Computed values

We ran PBEsol on HSE06 geometries on the (Zn_{Al} + Y_{Al}) complex in alpha-Al2O3 in R-3c (charge +1, spin 1, about C1 symmetry, nucleus: Zn with 4 O at 1.87 to 2.05 Å, part of the defect, 2.51 Å from the atom with the most spin) (remark: the isotropic part lacks core polarization) and found that its isotropic ⁶⁷Zn hyperfine coupling a is -8.35 MHz and its axial ⁶⁷Zn hyperfine coupling b (A∥ = a + 2b) is -2.15 MHz.

We ran HSE on the (Zr_{Al} + Zn_{Al}) complex in AlN (charge +1, spin 1/2, about Cs symmetry, nucleus: Zn with 4 N at 1.96 to 2.18 Å, part of the defect, 2.18 Å from the atom with the most spin) (remark: the isotropic part lacks core polarization) and found that its isotropic ⁶⁷Zn hyperfine coupling a is -54.7 MHz and its axial ⁶⁷Zn hyperfine coupling b (A∥ = a + 2b) is 9.35 MHz.

We ran DD-PBE0 on HSE06 geometries on Zn on Si's site next to interstitial Co in diamond cubic Si in Fd-3m (charge -1, spin 1, about C3v symmetry, nucleus: Zn with 4 Si at 2.30 to 2.43 Å and 1 Co at 2.40 Å, part of the defect, 2.4 Å from the atom with the most spin) (remark: the isotropic part lacks core polarization) and found that its isotropic ⁶⁷Zn hyperfine coupling a is -4.37 MHz and its axial ⁶⁷Zn hyperfine coupling b (A∥ = a + 2b) is -1.80 MHz.

When the (Zn_{Ga} + W_{In}) complex in InGaZnO4 in P2/m (Ga and Zn ordered in rows, charge +1, spin 1/2, on the In site with 6 O at a mean 2.19 Å, about C1 symmetry, nucleus: Zn with 4 O at 1.96 to 2.04 Å, 3.61 Å from the atom with the most spin) is calculated with r2SCAN on HSE06 geometries (remark: the isotropic part lacks core polarization), the isotropic ⁶⁷Zn hyperfine coupling a is 5.93 MHz and the axial ⁶⁷Zn hyperfine coupling b (A∥ = a + 2b) is 0.30 MHz.

When F on O's site next to Zn on Sn's site in rutile SnO2 in P42/mnm (charge 0, spin 1/2, about Cs symmetry, nucleus: Zn with 4 O at 1.97 to 2.08 Å, part of the defect, 2.3 Å from the atom with the most spin) is calculated with DD-PBE0 on HSE06 geometries (remark: the isotropic part lacks core polarization), the isotropic ⁶⁷Zn hyperfine coupling a is -4.58 MHz and the axial ⁶⁷Zn hyperfine coupling b (A∥ = a + 2b) is 0.19 MHz.

We ran r2SCAN on HSE06 geometries on Mo_{Zn} in ZnO (charge +3, spin 1/2, about Cs symmetry, nucleus: Zn with 4 O at 1.90 to 2.20 Å, 3.12 Å from the atom with the most spin, mean of 2 alike) (remark: the isotropic part lacks core polarization) and found that its isotropic ⁶⁷Zn hyperfine coupling a is 18.6 MHz and its axial ⁶⁷Zn hyperfine coupling b (A∥ = a + 2b) is 0.38 MHz.

We ran r2SCAN on HSE06 geometries on the (Zn_{Ga} + Zn_{Ga}) complex in GaN (charge 0, spin 1, about Cs symmetry, nucleus: Zn with 4 N at 1.99 to 2.06 Å, part of the defect, 2.06 Å from the atom with the most spin, mean of 2 alike) (remark: probably depends on the cell's size; the isotropic part lacks core polarization) and found that its isotropic ⁶⁷Zn hyperfine coupling a is -22.3 MHz and its axial ⁶⁷Zn hyperfine coupling b (A∥ = a + 2b) is 2.49 MHz.